{"compound": "CaHfN11OY10", "space_group": "P4/mmm", "method": "r2SCAN+rVV10", "surface energy for the energetically favored orientation and termination [J/m^2]": 0.91}
{"compound": "Al2BaLa9N8", "space_group": "P4mm", "method": "DFT-r2SCAN", "surface energy for the energetically favored orientation and termination [J/m^2]": 0.61, "work function ϕ of the energetically favoured termination of the easiest-to-form crystal face [eV]": 2.10}
{"compound": "BaHfN7O3Ti7", "space_group": "I4/mmm", "method": "DFT-r2SCAN", "surface energy for the energetically favored orientation and termination [J/m^2]": 0.57, "work function ϕ of the energetically favoured termination of the easiest-to-form crystal face [eV]": 0.89}
{"compound": "OTa", "space_group": "Pm-3m", "method": "DFT-r2SCAN", "surface energy for the energetically favored orientation and termination [J/m^2]": 0.69, "work function ϕ of the energetically favoured termination of the easiest-to-form crystal face [eV]": 2.87}
{"compound": "La6RhIr2", "space_group": "C2/c", "method": "DFT-r2SCAN", "surface energy for the energetically favored orientation and termination [J/m^2]": 0.66, "work function ϕ of the energetically favoured termination of the easiest-to-form crystal face [eV]": 2.67}
{"compound": "LaRu2B2", "space_group": "Fddd", "method": "DFT-r2SCAN", "surface energy for the energetically favored orientation and termination [J/m^2]": 1.16, "work function ϕ of the energetically favoured termination of the easiest-to-form crystal face [eV]": 2.34}
{"compound": "LaPdGe", "space_group": "P63/mmc", "system": "element: Pd", "method": "DFT-r2SCAN", "surface energy for the energetically favored orientation and termination [J/m^2]": 0.98}
{"compound": "La3N6V2", "space_group": "I4/mmm", "method": "DFT-r2SCAN", "surface energy for the energetically favored orientation and termination [J/m^2]": 0.79, "work function ϕ of the energetically favoured termination of the easiest-to-form crystal face [eV]": 1.84}